First-principles data

At the RPBE level, the (111) facet of tetragonal Al$_2$CoFe [P4/mmm, tetragonal] (slab: large) shows an E$_{ad}$ of C using RPBE of 1.76 eV, an E$_{ad}$ of O using RPBE of -0.76 eV and a difference in energy of adsorption (C minus O) at the GGA-RPBE level of 2.51 eV.

At the r²SCAN+rVV10 level, YIr(CN)4 [I4/m] shows a magnetic moment per atom of 0.0 Bohr magnetons per atom.

At the r²SCAN+D4 level, NbTeCl [C2/m] shows a layer exfoliation energy of 14.4 meV/Å^2.

According to r²SCAN, the (101) facet of tetragonal AlGa$_8$Ag$_{16}$B$_7$O$_{32}$ [I$\bar{4}$, tetragonal] has an E$_{surf}$ of 0.6 J m-2.

At the HSE level, monoclinic ZrK$_2$O$_3$ [C2/m, monoclinic] shows a calculated bandgap of 5.7 eV.

At the r²SCAN level, tetragonal AlPt$_{14}$Ge [P4/mmm, tetragonal] shows a magnetic moment per atom of 0.0 Bohr magnetons per atom.

According to r²SCAN, the (010) facet of orthorhombic TiCrNaO$_4$ [Pmmn, orthorhombic] has an E$_{surf}$ of 0.6 J m-2.

At the r²SCAN level, Ni2GeSi3 [R-3m] shows an average volume per atom of 14 Å³/atom.

According to r²SCAN, the (112) facet of orthorhombic Ga$_2$Ho [Imma, orthorhombic] (remark: on (112), next to Ho) has a H$_2$ dissociation barrier starting from the gas-phase molecule at the r2SCAN level of 0.04 eV, a ΔE‡_diss(H$_2$*, r²SCAN) of 0.25 eV and a H$_2$ dissociation TS energy (r2SCAN) of -0.02 eV.

At the HSE level, Ge4Si4B9As8N9 [P3m1] shows a calculated lowest direct bandgap of 2.06 eV and a calculated band gap including spin-orbit coupling of 1.94 eV.

According to r²SCAN, trigonal Sr$_2$(SO$_4$)$_2$·H$_2$O [P3$_1$21, trigonal] has a magnetic moment per atom of 0.0 Bohr magnetons per atom.

According to r²SCAN, monoclinic Ta$_2$ZrO$_7$ [Cm, monoclinic] has a formation enthalpy of -3.2 eV per atom.